Computed values

Within r²SCAN+rVV10 on rev-vdW-DF2 geometries, an ordered monolayer of the alcohol C10H5F17O (R-OH → RO* + ½ H2, R = 1H,1H,2H,2H-perfluorodecyl) on pristine Ru(0001) (2.27 molecules per nm², 1 per cell) (remark: not checked against measurements) is found to have an average reaction energy per adsorbate (uncoated surface and gas as reference, negative = favourable) of -1.56 eV and a surface work function prior to functionalisation of 5.16 eV.
Within optB88-vdW on rev-vdW-DF2 geometries, an ordered monolayer of the sulfonic acid C8H18O3S (R-SO3H → RSO3* + ½ H2, R = octyl) on bare Ni(111) (4.81 molecules per nm², 1 per cell) (remark: not checked against measurements) is found to have an average reaction energy per adsorbate (uncoated surface and gas as reference, negative = favourable) of -2.09 eV.
Within r²SCAN+rVV10 on rev-vdW-DF2 geometries, an ordered monolayer of the carboxylic acid C13H26O2 (R-COOH → RCOO* + ½ H2, R = dodecyl) on bare CoSi2(111), ending in a Si-Co-Si trilayer (4.1 molecules per nm², 2 per cell) (remark: not checked against measurements) is found to have an average reaction energy per adsorbate (uncoated surface and gas as reference, negative = favourable) of -2.36 eV and a surface work function prior to functionalisation of 5.34 eV.
An ordered monolayer of the alcohol C10H5F17O (R-OH → RO* + H*, R = 1H,1H,2H,2H-perfluorodecyl, H* on a surface anion) on bare tetragonal SrTiO3(001), TiO2-ended (3.3 molecules per nm², 1 per cell) was studied in BEEF-vdW on rev-vdW-DF2 geometries (remark: not checked against measurements), where its average reaction energy per adsorbate (uncoated surface and gas as reference, negative = favourable) equals -1.91 eV.
Within rev-vdW-DF2, an ordered monolayer of the silanetriol C6H3F5O3Si (O-H* + R-Si(OH)3 → O-Si(OH)2R* + H2O, R = pentafluorophenyl) on α-Al2O3(0001) hydroxylated to 15.3 bridge-bonded OH per nm² (3.41 molecules per nm², 2 per cell) (remark: not checked against measurements; the silanes aren't cross-linked) is found to have an average reaction energy per adsorbate (uncoated surface and gas as reference, negative = favourable) of -0.32 eV and a monolayer formation energy per unit area from the uncoated surface and the gas (negative if favourable) of -1.1 eV/nm².
Within optB88-vdW on rev-vdW-DF2 geometries, an ordered monolayer of the carboxylic acid C9H18O2 (R-COOH → RCOO* + H*, R = octyl, H* on a surface anion) on rutile GeO2, clean (110) surface (3.74 molecules per nm², 2 per cell) (remark: not checked against measurements; sensitive to the slab's thickness) is found to have an average reaction energy per adsorbate (uncoated surface and gas as reference, negative = favourable) of -2.89 eV.
Within rev-vdW-DF2, an ordered monolayer of the sulfonic acid C6H6O3S (R-SO3H → RSO3* + H*, R = phenyl, H* on a surface anion) on bare monoclinic HfO2(001) (3.79 molecules per nm², 2 per cell) (remark: not checked against measurements; the surface may rebuild to a lower form) is found to have an average reaction energy per adsorbate (uncoated surface and gas as reference, negative = favourable) of -2.91 eV and a monolayer formation energy per unit area from the uncoated surface and the gas (negative if favourable) of -11.0 eV/nm².
An ordered monolayer of the thiol C11H25NS (R-SH → RS* + H*, R = 11-aminoundecyl, H* on a surface anion) on rutile TiO2, clean (110) surface (3.49 molecules per nm², 2 per cell) was studied in rev-vdW-DF2 (remark: not checked against measurements; sensitive to the slab's thickness; protons moved, so the layer isn't quite the equation's product), where its average reaction energy per adsorbate (uncoated surface and gas as reference, negative = favourable) equals -1.76 eV and its monolayer formation energy per unit area from the uncoated surface and the gas (negative if favourable) equals -6.1 eV/nm².
Within r²SCAN+rVV10 on rev-vdW-DF2 geometries, an ordered monolayer of the alcohol C10H5F17O (R-OH → RO* + H*, R = 1H,1H,2H,2H-perfluorodecyl, H* on a surface anion) on hexagonal La2O3, clean (0001) surface (2.49 molecules per nm², 1 per cell) (remark: not checked against measurements; includes a rearrangement of the surface) is found to have an average reaction energy per adsorbate (uncoated surface and gas as reference, negative = favourable) of -1.97 eV.
Within BEEF-vdW on rev-vdW-DF2 geometries, an ordered monolayer of the phosphonic acid C11H23O3P (R-PO(OH)2 → RPO3H* + ½ H2, R = undec-10-enyl) on pristine W(110) (3.54 molecules per nm², 1 per cell) (remark: not checked against measurements) is found to have an average reaction energy per adsorbate (uncoated surface and gas as reference, negative = favourable) of -2.90 eV and a surface work function prior to functionalisation of 5.05 eV.
Within r²SCAN+rVV10 on rev-vdW-DF2 geometries, an ordered monolayer of the phosphonic acid C8H19O3P (R-PO(OH)2 → RPO3* + H2, R = octyl) on unmodified NiAl (110) surface (4.33 molecules per nm², 1 per cell) (remark: not checked against measurements) is found to have an average reaction energy per adsorbate (uncoated surface and gas as reference, negative = favourable) of -2.79 eV and a surface work function prior to functionalisation of 4.90 eV.
An ordered monolayer of the carboxylic acid C13H10O2 (R-COOH → RCOO* + ½ H2, R = biphenyl-4-yl) on pristine Au(111) (3.43 molecules per nm², 1 per cell) was studied in rev-vdW-DF2 (remark: not checked against measurements; without the herringbone reconstruction), where its average reaction energy per adsorbate (uncoated surface and gas as reference, negative = favourable) equals -0.29 eV, its monolayer formation energy per unit area from the uncoated surface and the gas (negative if favourable) equals -1.0 eV/nm² and its surface work function prior to functionalisation equals 5.47 eV.
Within rev-vdW-DF2, an ordered monolayer of the phosphonic acid C8H19O3P (R-PO(OH)2 → RPO3H* + H*, R = octyl, H* on a surface anion) on pristine (010) surface of β-Ga2O3 (2.91 molecules per nm², 2 per cell) (remark: not checked against measurements; the uncoated surface has a lower, rebuilt form; protons moved, so the layer isn't quite the equation's product; includes a rearrangement of the surface) is found to have an average reaction energy per adsorbate (uncoated surface and gas as reference, negative = favourable) of -4.30 eV and a monolayer formation energy per unit area from the uncoated surface and the gas (negative if favourable) of -12.5 eV/nm².
An ordered monolayer of the thiol C4H10S (R-SH → RS* + ½ H2, R = butyl) on pristine tetragonal W2N (001), isostructural with β-Mo2N (5.46 molecules per nm², 1 per cell) was studied in BEEF-vdW on rev-vdW-DF2 geometries (remark: not checked against measurements; the uncoated surface has a lower, rebuilt form), where its average reaction energy per adsorbate (uncoated surface and gas as reference, negative = favourable) equals -2.10 eV.
Within optB88-vdW on rev-vdW-DF2 geometries, an ordered monolayer of the thiol C6H6S (R-SH → RS* + H*, R = phenyl, H* on a surface anion) on bare wurtzite ZnO(10-10) (2.39 molecules per nm², 2 per cell) (remark: not checked against measurements) is found to have an average reaction energy per adsorbate (uncoated surface and gas as reference, negative = favourable) of -2.51 eV.
An ordered monolayer of the sulfonic acid C8H18O3S (R-SO3H → RSO3* + ½ H2, R = octyl) on pristine Rh(111) (4.02 molecules per nm², 1 per cell) was studied in rev-vdW-DF2 (remark: not checked against measurements), where its average reaction energy per adsorbate (uncoated surface and gas as reference, negative = favourable) equals -1.70 eV, its monolayer formation energy per unit area from the uncoated surface and the gas (negative if favourable) equals -6.8 eV/nm² and its surface work function prior to functionalisation equals 5.46 eV.
An ordered monolayer of the phosphonic acid C11H25O3P (R-PO(OH)2 → RPO3H* + H*, R = undecyl, H* on a surface anion) on unmodified AlN (10-10) surface (3.24 molecules per nm², 1 per cell) was studied in r²SCAN+rVV10 on rev-vdW-DF2 geometries (remark: not checked against measurements; protons moved, so the layer isn't quite the equation's product), where its average reaction energy per adsorbate (uncoated surface and gas as reference, negative = favourable) equals -7.70 eV.
An ordered monolayer of the thiol C11H22S (R-SH → RS* + ½ H2, R = undec-10-enyl) on bare Ta(110) (3.72 molecules per nm², 2 per cell) was studied in optB88-vdW on rev-vdW-DF2 geometries (remark: not checked against measurements), where its average reaction energy per adsorbate (uncoated surface and gas as reference, negative = favourable) equals -3.87 eV.
An ordered monolayer of the amine C10H6F17N (R-NH2 → RNH2*, R = 1H,1H,2H,2H-perfluorodecyl) on unmodified MgO (100) surface (3.25 molecules per nm², 2 per cell) was studied in optB88-vdW on rev-vdW-DF2 geometries (remark: not checked against measurements), where its average reaction energy per adsorbate (uncoated surface and gas as reference, negative = favourable) equals -1.80 eV.
An ordered monolayer of the carboxylic acid C13H26O2 (R-COOH → RCOO* + ½ H2, R = dodecyl) on pristine Nb(110) (5.21 molecules per nm², 2 per cell) was studied in rev-vdW-DF2 (remark: not checked against measurements; a carboxylate has bent over, and binds through its carbon too), where its average reaction energy per adsorbate (uncoated surface and gas as reference, negative = favourable) equals -3.86 eV and its monolayer formation energy per unit area from the uncoated surface and the gas (negative if favourable) equals -20.1 eV/nm².
Within r²SCAN+rVV10 on rev-vdW-DF2 geometries, an ordered monolayer of the carboxylic acid C9H18O2 (R-COOH → RCOO* + ½ H2, R = octyl) on unmodified RuAl (110) surface (3.19 molecules per nm², 2 per cell) (remark: not checked against measurements; r2SCAN+rVV10's magnetism here may be an artefact) is found to have an average reaction energy per adsorbate (uncoated surface and gas as reference, negative = favourable) of -1.88 eV and a surface work function prior to functionalisation of 4.81 eV.
Within r²SCAN+rVV10 on rev-vdW-DF2 geometries, an ordered monolayer of the carboxylic acid C7H6O2 (R-COOH → RCOO* + ½ H2, R = phenyl) on pristine Cu(110) (4.46 molecules per nm², 2 per cell) (remark: not checked against measurements; a thicker slab binds a little more weakly) is found to have an average reaction energy per adsorbate (uncoated surface and gas as reference, negative = favourable) of -1.81 eV.
Within r²SCAN+rVV10 on rev-vdW-DF2 geometries, an ordered monolayer of the thiol C12H10S (R-SH → RS* + ½ H2, R = biphenyl-4-yl) on pristine Ir(111) (3.93 molecules per nm², 2 per cell) (remark: not checked against measurements; a thicker slab probably binds a little more strongly) is found to have an average reaction energy per adsorbate (uncoated surface and gas as reference, negative = favourable) of -2.48 eV.
An ordered monolayer of the alcohol C18H38O (R-OH → RO* + H*, R = octadecyl, H* on a surface anion) on rutile SnO2, clean (110) surface (3.11 molecules per nm², 2 per cell) was studied in r²SCAN+rVV10 on rev-vdW-DF2 geometries (remark: not checked against measurements; sensitive to the slab's thickness), where its average reaction energy per adsorbate (uncoated surface and gas as reference, negative = favourable) equals -3.39 eV.